cubic scandium(III) fluoride (ScF$_3$) (space group Pm-3m, no. 221); RPBE; formation energy -3.9 eV per atom; vs expt.: formation enthalpy = -1648 kJ/mol (298 K)
rhombohedral titanous fluoride; B3LYP; formation energy -3.8 eV per atom; vs expt.: formation enthalpy = -343.1 kcal/mol (298 K)